With LAK on r²SCAN geometries, we obtain for an In atom (with a share of the trapped electrons; neighbours O at 2.15, 2.22 and 2.33 Å; nearest metal Zn at 3.01 Å; 2.03 Å from the defect) at an O vacancy holding one H (charge -1; as H on metal; the missing O was bonded to 2 In and 1 Ga; nearest metals Zn at 1.7 Å, In at 2.0 Å, In at 2.5 Å, Zn at 3.0 Å and Ga at 3.5 Å) in non-crystalline InGaZnO4 formed by cooling at 270 kelvin per picosecond (remark: such values missed their lab check, which had only other elements; a learned potential made the glass; it may ionize in a larger cell; metals trap two of the electrons, and in HSE06 such forms are almost never as stable as charge +1) a quadrupole coupling C_Q of ¹¹⁵In of 237 MHz and a field-gradient asymmetry η of 0.72.